DFT results

crystal  symmetry  method  remark  result
CaRh  Cmcm, No. 63  r²SCAN  the magnetic order is undecided  maximum local moment m$_{max}$ 0.29 μB; saturation magnetic polarisation J$_s$ 0.00 T; magnitude of the spin polarization at the Fermi level 0.00 %; energy advantage of parallel spin alignment over the best alternative arrangement -4 meV per magnetic atom
Sc$_{17}$GaMo$_3$O$_{36}$  P1, No. 1  r²SCANh  -  volume 11 A^3/atom
Pt$_3$Au$_2$  R$\bar{3}$m, No. 166  r²SCAN  -  volume 16 A^3/atom
KCdAs  P6$_3$/mmc, No. 194  r²SCAN  -  magnetization M 0.0 μB per atom